DFT results

monoclinic Pd5Te2 (palladium telluride) in C2/c, No. 15; r2SCAN meta-GGA; shortest Pd–Te bond length: 2.61 angstrom